Crystal	Space group	Method	Result	lab value
Ag1 Al1 Hg2 Se4	#121	r²SCAN+rVV10	density 6.66 g/cm³; energy above competing phases 17 meV/atom; cohesive energy 2.87 eV/atom	-
Mg2 O6 Sb1 Sc1	#146	DFT-r2SCAN	density 4.71 g/cm³; energy above competing phases -4 meV/atom; cohesive energy 5.45 eV/atom	-
C4 Nb1 Zr4	#87	DFT-r2SCAN	density 6.62 g/cm³; energy above competing phases 64 meV/atom; cohesive energy 7.48 eV/atom; states at Fermi level 0.48 per eV per atom	-
Mg5 S1 Te4	#119	r²SCAN+rVV10	density 3.57 g/cm³; energy above competing phases 38 meV/atom; cohesive energy 3.34 eV/atom	-
Cu2 Ge1 S3	#44	DFT-r2SCAN	density 4.47 g/cm³; energy above competing phases 11 meV/atom; cohesive energy 3.83 eV/atom	Cu2 Ge1 S3 (tetragonal): density = 4.46 g/cm³ (experimental, not X-ray)
AlB2-type MnB2	#191	DFT-r2SCAN	density 5.38 g/cm³; energy above competing phases 3 meV/atom; cohesive energy 5.54 eV/atom; states at Fermi level 0.08 per eV per atom	density = 5.37 g/cm³ (X-ray density)
Nd2NiO4	Cmce	r²SCAN+U	density 7.44 g/cm³; energy above competing phases 28 meV/atom	-
La2SnTe	R-3m	DFT-r2SCAN	density 6.11 g/cm³; energy above competing phases 12 meV/atom; cohesive energy 4.77 eV/atom; states at Fermi level 0.15 per eV per atom	-